[r2SCAN] Cr₅InSe₈ [Cm, No. 8]: calculated energy gap of the non-polar reference = 0.38 eV
[r2SCAN] Ag2HgSiS4 [Pmn21]: calculated energy gap of the non-polar reference = 0.41 eV
[r2SCAN] cation-ordered orthorhombic TiZnN₂: calculated energy gap of the non-polar reference = 0.95 eV
[r2SCAN] Ba2YInO5 [Cmc21]: calculated energy gap of the non-polar reference = 1.50 eV
[r2SCAN] Cu₃Ca₆N₅ [P4₂mc, No. 105]: calculated energy gap of the non-polar reference = 0.31 eV
[r2SCAN+rVV10] PNF₂ [Cmc2₁, No. 36]: calculated energy gap of the non-polar reference = 5.70 eV
[r2SCAN] LaF₃ [P6₃cm, No. 185]: calculated energy gap of the non-polar reference = 7.06 eV
[r2SCAN] Ge₂Nb₂O₇ [P2₁, No. 4]: calculated energy gap of the non-polar reference = 1.89 eV